Computed values

Formula, Symmetry, Functional, Longitudinal wave speed c_L in a polycrystal [km/s], Transverse elastic wave velocity in the polycrystal [km/s], Debye characteristic temperature from elastic data [K]
Ta3Ga, Pm-3n, PET-OMat-S (machine-learned potential), 4.028, 1.759, 227.5